According to r²SCAN, ScZr6N8 (Fm-3m) has a net magnetization of 0.00 Bohr magnetons per atom.
At the r²SCAN level, an interstitial H atom (H(i)) in Ti6N (P-31m, No. 162) shows a difference in total cell magnetic moment (with minus without one interstitial H atom) of 0.00 μB.